- LuCu2 [Imma], (001) top surface, current along [100], single crystal with fully diffuse surfaces: r²SCAN + a Boltzmann size-effect model (remark: not checked against measurements; its bulk resistivity comes from a calculation that missed its lab check) thin-film resistivity at 295 K (5 nm thick) 18.7 μΩ cm, thin-film resistivity at 295 K (10 nm thick) 15.7 μΩ cm, thin-film resistivity at 295 K (20 nm thick) 14.2 μΩ cm
- clean Pt(111), surface Pt atom (bonded to H and 9 Pt, and to Si of the adsorbate; 0.1 Å above the adsorbate-free surface's top heavy atom) beside reacted SiH3(NiPr2) (split into C6H14NSi (on Pt) and 3 × H (on Pt)), coverage 0.94 per nm²: r²SCAN ΔSCF on r²SCAN+rVV10 geometries (remark: its lab check passed, but had no case like this; other products may be lower) core-level Pt 4f7/2 binding energy (from the Fermi level, calibrated to one measured line) 71.47 eV, core-level Pt 4f7/2 binding-energy shift (relative to the substrate's own line) 0.41 eV, initial-state part of the Pt 4f7/2 shift (relative to the substrate's own line) -0.06 eV, final-state (screening) part of the Pt 4f7/2 shift (relative to the substrate's own line) 0.47 eV